Simulation summary

B for Si in the film (site 2, with 3 Ti and 2 Si as neighbours) at a contact of amorphous Ti0.33Si0.67 on Si, sample 3 by HSE06 with spin–orbit coupling -> segregation energy from the bulk -1.10 eV, shift of the electron barrier 0.04 eV
arsenic interstitial at site 3 (4 Ti and 4 Si neighbours) in an amorphous Ti0.50Si0.50 contact layer on silicon (sample 17) by HSE06 with spin–orbit coupling -> segregation energy from the bulk -0.39 eV, shift of the electron barrier 0.002 eV
O–Si(IV)–O jump of oxygen in a-SiO2 (model A, site 80, ∠Si–O–Si = 138°, 171°) by r2SCAN (CP2K, relaxed) -> formation energy relative to the atom in crystalline Si 4.49 eV
S-on-Ge substitutional defect in the amorphous Ti0.33(Si,Ge)0.67 overlayer on Si0.5Ge0.5 (contact sample 3, site 3, neighbouring atoms: 4 Ti and 2 Si) by HSE06 with spin–orbit coupling -> segregation energy from the bulk -3.32 eV, shift of the electron barrier 0.314 eV
Si⁰→Si¹⁺→O migration step of antimony at the (110)-oriented Si/SiO2 interface (structural model A, entry no. 60, Si–Si = 2.45 Å, Si–O–Si = 150°) by HSE06 -> migration barrier 1.15 eV
B diffusing in amorphous SiO2 by the O-Si⁴⁺-O pathway (model B, site 1, Si-O-Si bond angles of 117° and 130°) by HSE06 (CP2K, on relaxed structures, cutoff ry: 1200, force limit: 0.015) -> formation energy relative to the atom in crystalline Si 3.07 eV
O_ads on Ru(0001) covered with one monolayer of Pt and then dosed with 1000 L of O2 at 450 K by BEEF-vdW (VASP) -> adsorption energy of the last O atoms -0.30 eV, mean O adsorption energy -0.25 eV
S for Si in the film (site 8, with 5 Ti and 4 Si as neighbours) at a contact of amorphous Ti0.50Si0.50 on Si, wide sample 10 by r2SCAN (VASP, relaxed, k points: 3) -> segregation energy from the bulk -1.64 eV, shift of the electron barrier 0.007 eV, volume added by the dopant 1.45 Å³